Calculated properties

compound & space group & case & method & remark & substitution energy [eV] \\
\hline
MgScNi$_4$ & #216 & Zn$_\text{Ni}$, 1 in every 16 substituted & rVV10 & doubtful: it includes the strain energy of another functional's geometry & 0.07 \\
Ba$_3$V$_2$O$_8$ & #166 & Na$_\text{Ba}$ (6-fold site), 1 in every 6 substituted & HSE06 hybrid DFT & doubtful: it includes the strain energy of another functional's geometry & 6.56 \\
Sr$_2$Cu & #140 & Ni$_\text{Cu}$, 1 in every 8 substituted & HSE06 hybrid DFT & - & 0.37 \\
ZnReF6 & R-3 & Cd substituting for Zn, 1 in 4 & HSE06 hybrid DFT & doubtful: it includes the strain energy of another functional's geometry & 0.59 \\
BaRh2P2 & I4/mmm & Ir substituting for Rh, 1 in 10 & DFT (PBEsol) & - & 0.29 \\
SnSi$_7$C$_2$Ge$_6$ & #8 & N$_\text{C}$ (4-fold site), 1 in every 6 substituted & DFT-LDA & doubtful: it includes the strain energy of another functional's geometry & -1.14 \\
SrAu2ZnGa & I-4m2 & In substituting for Ga, 1 in 5 & HSE06 hybrid DFT & - & 0.09 \\
HgZn$_4$SSe$_4$ & #160 & As$_\text{Se}$ (site 1 of 4), 1 in every 12 substituted & HSE06 hybrid DFT & doubtful: it includes the strain energy of another functional's geometry & 2.34 \\
A15 V$_3$Pd & - & Ru$_\text{Pd}$, 1 in every 8 substituted & mBEEF & doubtful: it includes the strain energy of another functional's geometry & -0.78 \\
ZrPdSi & #157 & Al$_\text{Si}$ (next to 6 Pd and 3 Zr), 1 in every 9 substituted & r2SCAN meta-GGA & - & 0.49 \\
Ti4MoC5 & R-3m & N substituting for C (site 1 of 3), 1 in 20 & r2SCAN+SOC & - & -2.03 \\
MgZn$_5$S$_5$Se & #156 & Bi$_\text{Se}$, 1 in every 4 substituted & MACE-MPA-0 (machine-learned potential) & - & 2.66 \\
CrTi$_2$NbN$_4$ & #10 & Mo$_\text{Nb}$, 1 in every 4 substituted & DFT (PBEsol) & - & 1.38 \\
MgMoN2 & P63/mmc & Te substituting for Mo, 1 in 8 & HSE06 hybrid DFT & doubtful: it includes the strain energy of another functional's geometry & 8.79 \\
MgAl$_2$GeN$_4$ & #6 & O$_\text{N}$ (next to 1 Al, 1 Ge and 2 Mg), 1 in every 16 substituted & optB88-vdW & doubtful: it includes the strain energy of another functional's geometry & -1.62 \\
In$_5$AlP$_4$As$_2$ & #6 & Se$_\text{P}$ (site 3 of 4), 1 in every 16 substituted & r2SCAN meta-GGA & doubtful & 0.22 \\
Cu$_2$SiTe$_4$ & #111 & Al$_\text{Cu}$, 1 in every 8 substituted & r2SCAN meta-GGA & - & -1.34 \\
HfRhPtZn & #119 & Au$_\text{Pt}$, 1 in every 8 substituted & optB88-vdW & doubtful: it includes the strain energy of another functional's geometry & 1.19 \\
Y$_2$Ir$_2$O$_7$ & #227 & N$_\text{O}$ (next to 2 Ir), 1 in every 28 substituted & MACE-MPA-0 (machine-learned potential) & - & 3.18 \\
Ti$_2$InN & #194 & H$_\text{N}$, 1 in every 8 substituted & MACE-MPA-0 (machine-learned potential) & - & 3.50 \\
CsRbCd$_2$P$_2$ & #164 & Ge$_\text{P}$, 1 in every 8 substituted & MS1 & doubtful: it includes the strain energy of another functional's geometry & 1.32 \\
B3Si & Imma & Pd substituting for B (site 2 of 4), 1 in 24 & DFT (PBEsol) & - & 3.79 \\
CsH$_2$I & #59 & Cl$_\text{I}$, 1 in every 8 substituted & SevenNet-0+D3(BJ) (machine-learned potential) & doubtful: it relaxed to a cell whose proportions differ from the given one's by over 8% & -0.53 \\
In$_2$Ga$_4$AlSb$_7$ & #44 & Se$_\text{Sb}$ (next to 1 Ga and 3 In), 1 in every 14 substituted & HSE06 hybrid DFT & doubtful & 0.04 \\